First-principles data

When the vacancy–silicon complex (V_N–Si_B) in c-BN (Q = +1, S = 1/2, point group ~Cs) is calculated with PBEsol on HSE06 geometries, the net spin on all the B atoms is 0.62 electrons, the net spin on all the N atoms is 0.21 electrons and the net spin on all the Si atoms is 0.17 electrons.